Simulation summary

Task: estimate the HSE06 on r2SCAN+rVV10 geometries result for a free-standing (001) film of 6 cation layers cut from polar orthorhombic (Pca21) HfO2 (polar axis c, with 2 HF taken up on each face per 26 Å² cell, faces named by its polarization as cut) (remark: not checked against measurements; the film left that phase as it relaxed, and what it became depends on the search; sensitive to the arrangement of H).
Answer: E$_{vac}$(P+ face) − E$_{vac}$(P− face) 0.36 eV

Task: estimate the r2SCAN on r2SCAN+rVV10 geometries result for a freestanding ZrO$_{2}$ membrane with (111) faces and 5 cation layers, derived from the polar oIII polymorph (Pca2_1) (polar direction c, 46 Å² surface cell with 1 H⁺ attached to the negative face and 1 Cl⁻ to the positive face) (remark: not checked against measurements; sensitive to the arrangement of H).
Answer: E$_{vac}$(P+ face) − E$_{vac}$(P− face) 1.28 eV

Q: What does HSE06 on r2SCAN+rVV10 geometries give for a freestanding Hf$_{0.5}$Zr$_{0.5}$O$_{2}$ membrane with (001) faces and 3 cation layers, derived from the polar oIII polymorph (Pca2_1) (polar axis along c, alternating Hf and Zr planes, 1 OH⁻ adsorbed on the positive surface and 1 H⁺ on the negative surface per 26 Å² cell) (remark: not checked against measurements; sensitive to the arrangement of H)?
A: The E$_{vac}$(P+ face) − E$_{vac}$(P− face) is -0.31 eV and the ionisation potential shift relative to the clean slab (measured from the bulk valence band maximum, averaged over the two faces) is -0.44 eV.